Computed values

formula, symmetry, system, method, shortest Te···Te pair distance d_min [Å]
Zn4Cd4Mg2TeS9, Cm, near configuration, DFT (r2SCAN), 4.034